First-principles data

| formula | case | functional | remark | result |
|---|---|---|---|---|
| silanol-terminated SiO2 (α-cristobalite, (101) face) with 4.9 single ≡Si–OH sites per nm² | surface O atom (bonded to Si, and to Hf of the adsorbate; 0.3 Å below the adsorbate-free surface's top heavy atom) beside the adsorbed product of the step O-H* + HfCl4 → O-HfCl3* + HCl, 0.61 nm⁻² coverage | r2SCAN ΔSCF on r2SCAN+rVV10 geometries | its lab check passed, but had no case like this; the product may have lower forms | O 1s core ionization energy (relative to the vacuum level of the surface with no adsorbate, calibrated using one experimental peak) 537.30 eV; ΔBE(O 1s) vs. the substrate peak -0.67 eV; initial-state contribution to the O 1s core-level shift relative to the substrate peak -0.02 eV; screening component of the substrate-referenced oxygen 1s binding-energy shift -0.65 eV |
| amorphous Al2O3 surface at a coverage of 7.2 OH per nm² | O atom (in CO2; bonded to C; accepting 2 H bonds from O) of reacted CO2 (turned into CHO3 (with OH from the slab, on Al)), 0.90 nm⁻² coverage | HSE06 ΔSCF on r2SCAN+rVV10 geometries | one small patch, and a learned potential made the glass; the surface is metastable, as it has a lower form; other products may be lower | O 1s core ionization energy (relative to the vacuum level of the surface with no adsorbate, calibrated using one experimental peak) 537.30 eV; ΔBE(O 1s) vs. the substrate peak 1.31 eV |
| amorphous HfO2 surface at a coverage of 6.7 OH per nm² | surface O atom (bonded to Hf, and to Mo of the adsorbate; level with the adsorbate-free surface's top heavy atom) beside the adsorbed product of the step O-H* + MoO2Cl2 → O-MoO2Cl* + HCl, 0.84 nm⁻² coverage | HSE06 ΔSCF on r2SCAN+rVV10 geometries | its lab check passed, but had no case like this; one small patch, and a learned potential made the glass; the product may have lower forms | O 1s core ionization energy (relative to the vacuum level of the surface with no adsorbate, calibrated using one experimental peak) 535.57 eV; ΔBE(O 1s) vs. the substrate peak 1.22 eV |